silicon(IV) oxide(0 1 0) in Cc, O termination above Si | r²SCAN | filled surface states above valence top: 2.86 eV | empty surface states below conduction bottom: 1.08 eV | tensile surface stress averaged over directions: 0.8 N/m
CaIn2P2 in P6_3/mmc, Ge_P | r2SCAN with HSE06 band edges | transition level above valence band (0/-1): 0.01 eV | transition level below conduction band (0/-1): 1.11 eV
RbTl2PaCl8 in P2/m | r2SCAN+rVV10 | energy above hull: 74 meV/atom | cohesive energy: 3.76 eV/atom | density: 4.22 g/cm³ | formation energy with spin-orbit coupling: -1.832 eV/atom
Mg2ZnO3 in Cmc2_1, V_O, site 4a at 0 0.33 0.89 | r2SCAN with HSE06 band edges (remark: further charges may be stable) | zero phonon line (hole capture at charge 0): 2.27 eV | relaxation energy (hole capture at charge 0): 1.11 eV | mean phonon energy (hole capture at charge 0): 41 meV | lower bound on the Huang Rhys factor (hole capture at charge 0): 27.1 | classical barrier to nonradiative capture (hole capture at charge 0): 0.30 eV | emission peak if radiative (hole capture at charge 0): 1.15 eV